DFT results

Calculations on the electron-attachment-induced cleavage of vapor-phase CH2FCF2 into neutral C2HF3 and the atomic hydrogen anion (parent molecule: 1,1,2-trifluoroethyl radical) with B2GP-PLYP-D3(BJ)//ωB97X-D3(BJ) (remark: not checked against measurements) yield a thermodynamic threshold energy at 0 K of 1.33 eV.
Calculations on electron-attachment-induced CO loss from gas-phase MnBr(CO)2 giving MnBr(CO)⁻ with ωB97M-V//ωB97X-D3(BJ) (remark: not checked against measurements; spin-contaminated) yield a thermodynamic threshold energy at 0 K of -0.53 eV.
Calculations on the electron-induced heterolytic dissociation HfF4(PH3) → HfF4⁻ + PH3⁺ in the gas phase with ωB97M-V//ωB97X-D3(BJ) (remark: not checked against measurements) yield a thermodynamic threshold energy at 0 K of 9.86 eV.
Calculations on the gas-phase dissociative electron attachment e⁻ + CH2=CF → CF + CH2⁻ (parent molecule: 1-fluorovinyl radical) with CCSD(T)//ωB97X-D3(BJ) (remark: not checked against measurements) yield a thermodynamic threshold energy at 0 K of 4.66 eV.
With B2GP-PLYP-D3(BJ)//ωB97X-D3(BJ), we obtain for the dissociative (e,2e) reaction of gas-phase GaH2I leading to neutral GaHI and the H⁺ ion (remark: not checked against measurements) a thermodynamic threshold energy at 0 K of 16.75 eV.
Calculations on the dissociative (e,2e) reaction of gas-phase AlH(SiH3) leading to neutral Al(SiH3) and the H⁺ ion with PBE0-D3(BJ)//ωB97X-D3(BJ) (remark: not checked against measurements) yield a thermodynamic threshold energy at 0 K of 15.84 eV.
With B2GP-PLYP-D3(BJ)//ωB97X-D3(BJ), we obtain for the gas-phase dissociative ionization e⁻ + SnMe2(SiH3) → SnMe2⁺ + SiH3 + 2 e⁻ (remark: not checked against measurements) a thermodynamic threshold energy at 0 K of 9.28 eV.
Calculations on the gas-phase dissociative electron attachment e⁻ + SiH2(NEtMe) → SiH2⁻ + NEtMe with r2SCAN-D4//ωB97X-D3(BJ) (remark: not checked against measurements) yield a thermodynamic threshold energy at 0 K of 1.69 eV.
With B2GP-PLYP-D3(BJ)//ωB97X-D3(BJ), we obtain for the reaction AsO2F(g) + e⁻ → AsOF⁺(g) + O⁻(g) + e⁻ (remark: not checked against measurements) a thermodynamic threshold energy at 0 K of 12.65 eV.
Calculations on the gas-phase dissociative ionization e⁻ + SiH3(NEt2) → SiH2(NEt2) + H⁺ + 2 e⁻ with CCSD(T)//ωB97X-D3(BJ) (remark: not checked against measurements) yield a thermodynamic threshold energy at 0 K of 17.38 eV.
With r2SCAN-D4//ωB97X-D3(BJ), we obtain for the gas-phase dissociative electron attachment e⁻ + Ta(NtBu)(OH)2 → Ta(OH)2 + NtBu⁻ (remark: not checked against measurements; a ground state's spin is unsure) a thermodynamic threshold energy at 0 K of 5.44 eV.
Calculations on the electron-induced breakup of a free Rh(C2H4) molecule into atomic rhodium, the C2H4⁺ cation and 2 outgoing electrons with PBE0-D3(BJ)//ωB97X-D3(BJ) (remark: not checked against measurements; a ground state's spin is unsure; an atom's spin-orbit lowering may be too small) yield a thermodynamic threshold energy at 0 K of 12.00 eV.
Calculations on the gas-phase ion-pair formation e⁻ + ZnEt(OSiH3) → ZnEt⁺ + SiH3O⁻ + e⁻ with B2GP-PLYP-D3(BJ)//ωB97X-D3(BJ) (remark: not checked against measurements) yield a thermodynamic threshold energy at 0 K of 8.41 eV.
With ωB97M-V//ωB97X-D3(BJ), we obtain for the reaction SiCl(NH3)(g) + e⁻ → Si(NH3)⁺(g) + Cl⁻(g) + e⁻ (remark: not checked against measurements) a thermodynamic threshold energy at 0 K of 7.08 eV.
Calculations on the gas-phase EI fragmentation pathway AuCl(N2) + e⁻ → [AuCl]⁺ + N2 + 2e⁻ with ωB97M-V//ωB97X-D3(BJ) (remark: not checked against measurements) yield a thermodynamic threshold energy at 0 K of 11.38 eV.
With B2GP-PLYP-D3(BJ)//ωB97X-D3(BJ), we obtain for the dissociative (e,2e) reaction of gas-phase GaF2I leading to neutral GaF2 and the I⁺ ion (remark: not checked against measurements) a thermodynamic threshold energy at 0 K of 13.23 eV.
Calculations on the gas-phase dissociative electron attachment e⁻ + Si(nPr)F3 → SiF3⁻ + nPr with PBE0-D3(BJ)//ωB97X-D3(BJ) (remark: not checked against measurements) yield a thermodynamic threshold energy at 0 K of 1.75 eV.
Calculations on the gas-phase dissociative electron attachment e⁻ + Si(vinyl)F3 → SiF3 + C2H3⁻ with CCSD(T)//ωB97X-D3(BJ) (remark: not checked against measurements) yield a thermodynamic threshold energy at 0 K of 3.98 eV.
Calculations on the gas-phase ion-pair formation e⁻ + GeMe3(SiCl3) → GeMe3⁺ + SiCl3⁻ + e⁻ with B2GP-PLYP-D3(BJ)//ωB97X-D3(BJ) (remark: not checked against measurements) yield a thermodynamic threshold energy at 0 K of 6.80 eV.
Calculations on the gas-phase ion-pair formation e⁻ + SiH2Et → SiH2⁻ + C2H5⁺ + e⁻ with ωB97M-V//ωB97X-D3(BJ) (remark: not checked against measurements) yield a thermodynamic threshold energy at 0 K of 9.49 eV.
With PBE0-D3(BJ)//ωB97X-D3(BJ), we obtain for the gas-phase dissociative ionization e⁻ + MnCp(OH) → MnCp⁺ + OH + 2 e⁻ (remark: not checked against measurements) a thermodynamic threshold energy at 0 K of 10.75 eV.
Calculations on CuF⁻ formation by electron attachment to gas-phase CuF2 with loss of a neutral fluorine atom with r2SCAN-D4//ωB97X-D3(BJ) (remark: not checked against measurements) yield a thermodynamic threshold energy at 0 K of 2.51 eV.
With B2GP-PLYP-D3(BJ)//ωB97X-D3(BJ), we obtain for CI⁻ formation by electron attachment to gas-phase CI2 with loss of a neutral iodine atom (remark: not checked against measurements) a thermodynamic threshold energy at 0 K of 0.37 eV.
With B2GP-PLYP-D3(BJ)//ωB97X-D3(BJ), we obtain for the dissociative (e,2e) ionization of gas-phase Ag(C2H4) to Ag⁺ and neutral C2H4 (remark: not checked against measurements) a thermodynamic threshold energy at 0 K of 7.67 eV.